Calculated properties

HSE06 run on C40 tantalum disilicide in P6222, Si 2p3/2 core level finished: binding energy with respect to E_F = 99.42 eV